* MnPtSe4, sheet: MACE-MPA-0 (machine-learned potential) E_form -0.39 eV per atom